DFT results

Hf2 Ir1 Mn1 (space group Fm-3m, no. 225), O_i
functional: DFT-r2SCAN
O binding energy (one added atom): 2.95 eV
excess volume of the cell with one added O atom over the pristine cell: 7.2 Å^3
net cell magnetic moment change ΔM for one added O atom: 0.00 μB